Q: What does r²SCAN+U give for Al₂RuO₆ (P4₂/mnm)?
A: The cell volume per atom is 9 A^3/atom.

Q: What does r2SCAN give for Cd₂MnO₄ (I4/mmm)?
A: The cell volume per atom is 11 A^3/atom.

Task: estimate the r2SCAN result for Y₅Ni₂ (C2/c).
Answer: cell volume per atom 26 A^3/atom

Q: What does r2SCAN give for ScNbO₃ (P1)?
A: The cell volume per atom is 12 A^3/atom.

Q: What does r2SCAN give for Ni₂Al₃ (I4/mmm)?
A: The cell volume per atom is 12 A^3/atom.

Task: estimate the r²SCAN+U result for NiCoIr₂O₆ (Pmn2₁).
Answer: cell volume per atom 11 A^3/atom

Q: What does r2SCAN give for La₃Mg₆Sb₇O₂₈ (P1̄)?
A: The cell volume per atom is 12 A^3/atom.

Task: estimate the r²SCAN+rVV10 result for Co₃Sn₃As₄ (P2₁/c).
Answer: cell volume per atom 18 A^3/atom